Ag2PtBr6 (R-3) was studied in r2SCAN+rVV10, where its formation energy relative to the convex hull equals 0.0 meV/atom, its atomization energy per atom equals 2.78 eV/atom, its mass per unit volume equals 6.31 g/cc and its ΔH_f (incl. SOC) equals -0.406 eV/atom. Experiment gives Ag2PtBr6 (phase not stated) a formation enthalpy of -398 kJ/mol (single crystal, 298 K).
Fe5Rh4Pt (P4/mmm) was studied in r²SCAN, where its DOS at E_F with SOC equals 0.78 per eV per atom and its E_coh with spin-orbit coupling equals 5.14 eV/atom.
Within r2SCAN+U shifted to the HSE06 gap, Zn2MnF6 (R3) is found to have a static index of refraction (electronic only) of 1.49, a high-frequency dielectric constant of 2.21, a 589 nm refractive index of 1.50, a long-wavelength birefringence of 0.008, a birefringence at a wavelength of 589 nm of 0.008 and a V_d of 70.
Within r²SCAN, Nb3Mo5 (Imm2) is found to have a C11 of 428 GPa, a C12 of 142 GPa, a C13 of 138 GPa, a C22 of 359 GPa, a C23 of 205 GPa and a C33 of 361 GPa.